Computed values

DFT-r2SCAN gives an O atom (bonded to 2 In, 1 Ga and 1 Zn; to 2 In and 1 Ga without the defect; 3.20 Å from the defect) at interstitial H (charge -1; as H on metal; nearest metals In at 1.8 Å, In at 1.9 Å, Ga at 3.1 Å, Ga at 3.2 Å and Zn at 3.4 Å) in amorphous InGaZnO4 (remark: not checked against measurements; a learned potential made the glass; usually not the lowest form at this charge; includes a lasting rearrangement of the glass; without the cell's charged background, about 0.2 eV higher per unit of positive charge; with the core hole its sign may differ) an initial-state ΔBE(O 1s) vs. the O mean in the defect-free film of -0.17 eV and an O 1s binding energy shift without final-state effects, relative to the same atom in the absence of the defect of 0.24 eV.